First-principles data

PBEsol predicts that monoclinic Fe5CoNi in Cm, No. 8 (-1.5% (100) biaxial strain) has a density of states within about 0.2 eV of the Fermi level of 0.946 states/eV per atom, a spin polarisation near the Fermi level of -44.21 %, a largest spin moment on one atom of 2.547 μB, an energy relative to the unstrained cell of 5.279 meV/atom and a mean in-plane stress, positive in tension of -4.729 GPa.